Computed values

Within HSE06+SOC, holes in InMg2PN4 in Pmn2_1 is found to have a peak τ-scaled power factor σS²/τ at 300 K of 15 ×10¹⁰ W/(m K² s), a peak τ-scaled power factor σS²/τ at 600 K of 26 ×10¹⁰ W/(m K² s) and a peak τ-scaled power factor σS²/τ at 900 K of 36 ×10¹⁰ W/(m K² s). Electron transport in KSb2PO12S2 in P-1 was studied in HSE06+SOC, where its peak τ-scaled power factor σS²/τ at 300 K equals 7.3 ×10¹⁰ W/(m K² s), its peak τ-scaled power factor σS²/τ at 600 K equals 14 ×10¹⁰ W/(m K² s) and its peak τ-scaled power factor σS²/τ at 900 K equals 17 ×10¹⁰ W/(m K² s). Holes in SrAl2P4O14 in P-1 was studied in r2SCAN+SOC (remark: The holes are so heavy that they may hop rather than move in bands, which the calculation assumes), where its peak τ-scaled power factor σS²/τ at 300 K equals 8.0 ×10¹⁰ W/(m K² s), its peak τ-scaled power factor σS²/τ at 600 K equals 13 ×10¹⁰ W/(m K² s) and its peak τ-scaled power factor σS²/τ at 900 K equals 13 ×10¹⁰ W/(m K² s). Within r2SCAN+SOC, holes in huntite-type YAl3B4O12 (remark: The holes are so heavy that they may hop rather than move in bands, which the calculation assumes) is found to have a peak τ-scaled power factor σS²/τ at 300 K of 2.6 ×10¹⁰ W/(m K² s), a peak τ-scaled power factor σS²/τ at 600 K of 4.4 ×10¹⁰ W/(m K² s) and a peak τ-scaled power factor σS²/τ at 900 K of 8.1 ×10¹⁰ W/(m K² s). Electron transport in AlCu2BiSe4 in I-42m was studied in r2SCAN+SOC (remark: The undoped crystal's own electrons and holes change the coefficient by 10 μV/K or more up to 10¹⁹ per cm³ at 300 K, up to 10²⁰ at 600 K and up to 10²⁰ at 900 K, and the second set's often at heavier doping and lower temperature too. Those values, of which some even have their sign reversed, hang on the gap, and on giving electrons and holes the same relaxation time. r2SCAN usually makes a gap too narrow. HSE06 gives these bands a gap of 0.38 eV), where its peak τ-scaled power factor σS²/τ at 300 K equals 3.8 ×10¹⁰ W/(m K² s), its peak τ-scaled power factor σS²/τ at 600 K equals 13 ×10¹⁰ W/(m K² s) and its peak τ-scaled power factor σS²/τ at 900 K equals 22 ×10¹⁰ W/(m K² s). Within HSE06+SOC, holes in C12H8FeN10 in C2/m is found to have a peak τ-scaled power factor σS²/τ at 300 K of 31 ×10¹⁰ W/(m K² s), a peak τ-scaled power factor σS²/τ at 600 K of 43 ×10¹⁰ W/(m K² s) and a peak τ-scaled power factor σS²/τ at 900 K of 44 ×10¹⁰ W/(m K² s). Electron transport in Bi2Ba2S5 in C2/m was studied in HSE06+SOC, where its peak relaxation-time-normalized power factor at 300 K with S at least 100 μV K⁻¹ in absolute value equals 6.8 ×10¹⁰ W/(m K² s). Within r2SCAN+SOC, holes in Ru3Ti2As2 in R3m (remark: The undoped crystal's own electrons and holes change the coefficient by 10 μV/K or more up to 10¹⁸ per cm³ at 600 K and up to 10¹⁹ at 900 K, and the second set's often at heavier doping and lower temperature too. Those values hang on the gap, and on giving electrons and holes the same relaxation time. r2SCAN usually makes a gap too narrow. HSE06 gives these bands a gap of 0.86 eV) is found to have a peak relaxation-time-normalized power factor at 300 K with S at least 100 μV K⁻¹ in absolute value of 6.8 ×10¹⁰ W/(m K² s). Within r2SCAN+SOC, electron transport in Ga2TeS2 in I4_1md is found to have a peak τ-scaled power factor σS²/τ at 300 K of 15 ×10¹⁰ W/(m K² s), a peak τ-scaled power factor σS²/τ at 600 K of 38 ×10¹⁰ W/(m K² s) and a peak τ-scaled power factor σS²/τ at 900 K of 53 ×10¹⁰ W/(m K² s). Electrons in Y3NTe3 in P21/c was studied in r2SCAN+SOC, where its peak τ-scaled power factor σS²/τ at 300 K equals 8.1 ×10¹⁰ W/(m K² s), its peak τ-scaled power factor σS²/τ at 600 K equals 17 ×10¹⁰ W/(m K² s) and its peak τ-scaled power factor σS²/τ at 900 K equals 22 ×10¹⁰ W/(m K² s). Holes in BaSrCaWO6 in P-1 was studied in r2SCAN+SOC (remark: The holes are so heavy that they may hop rather than move in bands, which the calculation assumes), where its peak τ-scaled power factor σS²/τ at 300 K equals 16 ×10¹⁰ W/(m K² s), its peak τ-scaled power factor σS²/τ at 600 K equals 17 ×10¹⁰ W/(m K² s) and its peak τ-scaled power factor σS²/τ at 900 K equals 18 ×10¹⁰ W/(m K² s). Electron transport in ZnSr3Sb2O9 in P-3m1 was studied in HSE06+SOC, where its peak τ-scaled power factor σS²/τ at 300 K equals 2.1 ×10¹⁰ W/(m K² s), its peak τ-scaled power factor σS²/τ at 600 K equals 5.7 ×10¹⁰ W/(m K² s) and its peak τ-scaled power factor σS²/τ at 900 K equals 10 ×10¹⁰ W/(m K² s). Holes in LaBiO4 in I41/a was studied in HSE06+SOC, where its peak τ-scaled power factor σS²/τ at 300 K equals 21 ×10¹⁰ W/(m K² s), its peak τ-scaled power factor σS²/τ at 600 K equals 22 ×10¹⁰ W/(m K² s) and its peak τ-scaled power factor σS²/τ at 900 K equals 22 ×10¹⁰ W/(m K² s). Electrons in Cd4BeTe5 in I-4 was studied in HSE06+SOC, where its peak relaxation-time-normalized power factor at 900 K with S at least 100 μV K⁻¹ in absolute value equals 6.7 ×10¹⁰ W/(m K² s). Within HSE06+SOC, electron transport in C6H6AgClN4O4 in P-1 is found to have a peak τ-scaled power factor σS²/τ at 300 K of 12 ×10¹⁰ W/(m K² s), a peak τ-scaled power factor σS²/τ at 600 K of 19 ×10¹⁰ W/(m K² s) and a peak τ-scaled power factor σS²/τ at 900 K of 20 ×10¹⁰ W/(m K² s). Electron transport in NaSr3Be3B3O9F4 in R3m was studied in HSE06+SOC, where its peak τ-scaled power factor σS²/τ at 300 K equals 3.0 ×10¹⁰ W/(m K² s), its peak τ-scaled power factor σS²/τ at 600 K equals 8.4 ×10¹⁰ W/(m K² s) and its peak τ-scaled power factor σS²/τ at 900 K equals 15 ×10¹⁰ W/(m K² s). Within r2SCAN+SOC, electron transport in ZnBa2AsN in P2_1/m (remark: The undoped crystal's own electrons and holes change the coefficient by 10 μV/K or more up to 10¹⁹ per cm³ at 900 K, and the second set's often at heavier doping and lower temperature too. Those values hang on the gap, and on giving electrons and holes the same relaxation time. r2SCAN usually makes a gap too narrow. HSE06 gives these bands a gap of 1.31 eV) is found to have a peak τ-scaled power factor σS²/τ at 300 K of 16 ×10¹⁰ W/(m K² s), a peak τ-scaled power factor σS²/τ at 600 K of 36 ×10¹⁰ W/(m K² s) and a peak τ-scaled power factor σS²/τ at 900 K of 52 ×10¹⁰ W/(m K² s). Within r2SCAN+SOC, electron transport in BiYO4 in C2/c is found to have a peak τ-scaled power factor σS²/τ at 300 K of 2.5 ×10¹⁰ W/(m K² s), a peak τ-scaled power factor σS²/τ at 600 K of 6.6 ×10¹⁰ W/(m K² s) and a peak τ-scaled power factor σS²/τ at 900 K of 12 ×10¹⁰ W/(m K² s). Within HSE06+SOC, electron transport in Cr2Rb2O7 in C2/c (remark: The electrons are so heavy that they may hop rather than move in bands, which the calculation assumes) is found to have a peak τ-scaled power factor σS²/τ at 300 K of 5.2 ×10¹⁰ W/(m K² s), a peak τ-scaled power factor σS²/τ at 600 K of 4.9 ×10¹⁰ W/(m K² s) and a peak τ-scaled power factor σS²/τ at 900 K of 4.1 ×10¹⁰ W/(m K² s). Holes in cubic Rb2TeBr6 was studied in HSE06+SOC, where its peak τ-scaled power factor σS²/τ at 300 K equals 21 ×10¹⁰ W/(m K² s), its peak τ-scaled power factor σS²/τ at 600 K equals 30 ×10¹⁰ W/(m K² s) and its peak τ-scaled power factor σS²/τ at 900 K equals 34 ×10¹⁰ W/(m K² s). Within r2SCAN+SOC, electrons in ErWC2 in Pnma (remark: The undoped crystal's own electrons and holes change the coefficient by 10 μV/K or more up to 10²¹ per cm³ at 300 K, up to 10²¹ at 600 K and up to 10²¹ at 900 K, and the second set's often at heavier doping and lower temperature too. Those values hang on the overlap, and on giving electrons and holes the same relaxation time. r2SCAN can close a real gap) is found to have a peak τ-scaled power factor σS²/τ at 300 K of 0.094 ×10¹⁰ W/(m K² s), a peak τ-scaled power factor σS²/τ at 600 K of 0.17 ×10¹⁰ W/(m K² s) and a peak τ-scaled power factor σS²/τ at 900 K of 0.54 ×10¹⁰ W/(m K² s). Holes in olivine-type GaYCaO4 was studied in r2SCAN+SOC, where its peak τ-scaled power factor σS²/τ at 300 K equals 17 ×10¹⁰ W/(m K² s), its peak τ-scaled power factor σS²/τ at 600 K equals 23 ×10¹⁰ W/(m K² s) and its peak τ-scaled power factor σS²/τ at 900 K equals 23 ×10¹⁰ W/(m K² s). Within r2SCAN+SOC, holes in ordered Cd0.5Zn0.5Se in I-42d is found to have a peak relaxation-time-normalized power factor at 600 K with S at least 100 μV K⁻¹ in absolute value of 25 ×10¹⁰ W/(m K² s). Within HSE06+SOC, electron transport in ZnCa3O4 in Pmn2_1 is found to have a peak τ-scaled power factor σS²/τ at 300 K of 2.7 ×10¹⁰ W/(m K² s), a peak τ-scaled power factor σS²/τ at 600 K of 7.6 ×10¹⁰ W/(m K² s) and a peak τ-scaled power factor σS²/τ at 900 K of 14 ×10¹⁰ W/(m K² s).